When PdCrSbO6 [P42nm] is calculated with r2SCAN+U, the elastic constant (C11) is 256 GPa, the elastic constant (C12) is 221 GPa, the elastic constant (C13) is 152 GPa, the elastic constant (C33) is 480 GPa, the elastic constant (C44) is 118 GPa and the elastic constant (C66) is 220 GPa. We ran r2SCAN meta-GGA on rubidium neodymium tetraphosphate (RbNdP4O12) [C2/c] and found that its elastic constant (C46) is 7.8 GPa.